Calculated properties

* cubic AlCu6GaO8Pt [F-43m, cubic]: HSE06 hybrid DFT (remark: doubtful: it includes the strain energy of another functional's geometry) energy of formation -0.9 eV/atom
* K2TeF2Cl4 [I4/mmm]: r2SCAN meta-GGA energy of formation -1.8 eV/atom